Computed values

Calculations on Sr<sub>3</sub>InO (No. 221) ((001)-plane biaxial strain: +2%, cell clamped out of plane) with r2SCAN meta-GGA yield an average distance from each atom to its closest neighbor of 2.844 Å, a minimum first-shell distance around Sr of 2.601 Å and a maximum distance from Sr to its first-shell neighbors of 2.653 Å. Calculations on Cs<sub>3</sub>LaY<sub>2</sub>S<sub>6</sub> (No. 8) (at the lattice parameters of Cs<sub>3</sub>LaSc<sub>2</sub>S<sub>6</sub>) with r2SCAN meta-GGA yield an average distance from each atom to its closest neighbor of 2.900 Å and a mean distance between the yttrium site and the 6 closest atoms of 2.739 Å. With r2SCAN meta-GGA, we obtain for InGaZnO<sub>4</sub> (No. 160) ((10-10)-plane biaxial strain: +1%, cell clamped out of plane) an average distance from each atom to its closest neighbor of 1.999 Å, a minimum first-shell distance around In of 2.199 Å and a maximum distance from In to its first-shell neighbors of 2.212 Å. Calculations on scheelite-type LuVO<sub>4</sub> (No. 88) (+3% shear deformation between [100] and [001]) with r2SCAN meta-GGA yield an average distance from each atom to its closest neighbor of 1.816 Å, a minimum first-shell distance around V of 1.720 Å and a maximum distance from V to its first-shell neighbors of 1.728 Å. Calculations on Sr<sub>2</sub>Zn<sub>3</sub>CdO<sub>6</sub> (No. 5) (at the lattice parameters of Ba<sub>2</sub>Zn<sub>3</sub>CdO<sub>6</sub>) with HSE06 hybrid DFT yield an average distance from each atom to its closest neighbor of 2.138 Å and a mean distance between the strontium site and the 8 closest atoms of 2.805 Å. Calculations on MgY2In (Fm-3m) (on the lattice of MgSc2In) with r2SCAN meta-GGA yield an average distance from each atom to its closest neighbor of 3.074 Å and a mean distance between the yttrium site and the 8 closest atoms of 3.074 Å. With r2SCAN meta-GGA, we obtain for Ti<sub>3</sub>N<sub>4</sub> (No. 166) (at the lattice parameters of Zr<sub>3</sub>N<sub>4</sub>) an average distance from each atom to its closest neighbor of 2.127 Å and a mean first-shell distance at the Ti site of 2.143 Å. With HSE06 hybrid DFT, we obtain for BaSrCa<sub>2</sub>P<sub>2</sub>O (No. 107) (under uniaxial strain of +1% in the [001] direction, other dimensions fixed) an average distance from each atom to its closest neighbor of 2.675 Å, a minimum first-shell distance around P of 3.101 Å and a maximum distance from P to its first-shell neighbors of 3.418 Å. Calculations on ordered La<sub>3</sub>As<sub>1.5</sub>P<sub>0.5</sub> (No. 8) (under uniaxial strain of +1.5% in the [100] direction, other dimensions fixed) with r2SCAN meta-GGA yield an average distance from each atom to its closest neighbor of 2.981 Å, a minimum first-shell distance around P of 2.929 Å and a maximum distance from P to its first-shell neighbors of 3.059 Å. With r2SCAN meta-GGA, we obtain for AlHCl (No. 139) (at the lattice parameters of InHCl) an average distance from each atom to its closest neighbor of 1.862 Å and a mean distance between the aluminum site and the 5 closest atoms of 2.984 Å. Calculations on TiNbO<sub>4</sub> (No. 119) (under uniaxial strain of +2% in the [001] direction, other dimensions fixed) with DFT (PBEsol) yield an average distance from each atom to its closest neighbor of 1.995 Å, a minimum first-shell distance around Ti of 1.995 Å and a maximum distance from Ti to its first-shell neighbors of 2.024 Å. With r2SCAN meta-GGA, we obtain for Hg<sub>2</sub>Zn<sub>3</sub>S<sub>2</sub>Te<sub>3</sub> (No. 160) (+3% shear deformation between [1-100] and [11-20]) an average distance from each atom to its closest neighbor of 2.520 Å, a minimum first-shell distance around S of 2.313 Å and a maximum distance from S to its first-shell neighbors of 2.602 Å.